Calculated properties

H interstitial defect in a low-density amorphous InGaZnO$_4$ network (4.75 g cm⁻³), 168-atom cell, configuration 5 / HSE06 + transition-state theory with r²SCAN prefactors (remark: a learned potential made the glass; the activation energy is too high, to judge by measurements) / log10 of the defect's diffusivity in cm²/s (at 100 °C, Fermi level at the conduction band minimum, with trapping at charge -1) -21.6 / log10 of the defect's diffusivity in cm²/s (at 200 °C, Fermi level at the conduction band minimum, with trapping at charge -1) -17.3 / log10 of the defect's diffusivity in cm²/s (at 300 °C, Fermi level at the conduction band minimum, with trapping at charge -1) -14.5 / log10 of the defect's diffusivity in cm²/s (at 400 °C, Fermi level at the conduction band minimum, with trapping at charge -1) -12.5